| compound | system | theory | remark | molecular ΔE_ads (negative for binding) [eV] |
|---|---|---|---|---|
| bare W(110) | MoCl5 adsorbed on a full inhibitor layer of butanal (bound by butanal → C4H7O* + ½ H2; 4.0 per nm²), less one molecule per cell,, 1.48 nm² cell | rev-vdW-DF2//r²SCAN+rVV10 | not checked against measurements; the inhibitors move aside, over an unknown barrier | -4.05 |
| bare TiN(100) slab | Mo(CO)6 adsorbed on a full inhibitor layer of N,N-dimethylaniline (bound by PhNMe2 → C8H10N* + ½ H2; 2.2 per nm²), A = 1.78 nm² per cell | r²SCAN+rVV10 | not checked against measurements | -0.51 |
| bare Ru(0001) | triisobutylaluminium adsorbed on a full inhibitor layer of (dimethylamino)trimethylsilane (bound by SiMe3(NMe2) → SiC5H14N* + ½ H2; 1.9 per nm²), less one molecule per cell,, 1.57 nm² cell | optB88-vdW//r²SCAN+rVV10 | not checked against measurements | -2.23 |
| amorphous SiO2 with 4.1 OH per nm² | tris(methylcyclopentadienyl)yttrium adsorbed on a full inhibitor layer of (dimethylamino)trimethylsilane (bound by SiMe3(NMe2) + H* → SiC3H9* + C2H7N; 2.8 per nm²), less one molecule per cell,, 1.45 nm² cell | optB88-vdW//r²SCAN+rVV10 | not checked against measurements; one patch of a glass that a learned potential made; the slab has a lower form | -1.27 |
| Si(100)-(2×1), with one H on each dimer atom, carrying the product of Ru(chd)(CO)3 → Ru(chd)(CO)2* + CO | H2 adsorbed, 1.18 nm² cell | ωB97M-V//r²SCAN+rVV10 | not checked against measurements | -0.08 |
| clean Cu(111) surface | tricarbonyl(1,3-cyclohexadiene)ruthenium adsorbed on a full inhibitor layer of acetylacetone (enol) (bound by Hacac → C5H7O2* + ½ H2; 2.7 per nm²), A = 1.48 nm² per cell | optB88-vdW//r²SCAN+rVV10 | not checked against measurements; the inhibitors move aside, over an unknown barrier | -0.49 |
| cobaltocene-exposed amorphous HfO2 (6.7 OH·nm⁻²) carrying O-Co(C5H5)* from reaction with O-H*, with CpH released | H2 adsorbed, A = 1.19 nm² per cell | HSE06-D3(BJ)//r²SCAN+rVV10 | not checked against measurements; one patch of a glass that a learned potential made; the precursor's own reaction is doubtful; the reference surface relaxed to a lower form | -0.10 |
| amorphous Si3N4 with 4.3 NH2 and 4.3 NH per nm², carrying the product of N-H* + Ru(EtCp)(NC4H4) → N-Ru(EtCp)* + pyrrole | H2 adsorbed, A = 1.16 nm² per cell | optB88-vdW//r²SCAN+rVV10 | not checked against measurements; one patch of a glass that a learned potential made; the precursor's own reaction is doubtful; the slab has a lower form | -0.14 |